{"compound": "SnO", "system": "2D sheet, +0.8% biaxial strain in its plane", "method": "HSE06@PBE", "calculated direct band gap [eV]": 3.735}